formula, space group, method, B0 [GPa]
Ta2NiAl3, R-3m, DFT (PBEsol), 181
HfFe₄Si₃, No. 123, DFT (PBEsol), 243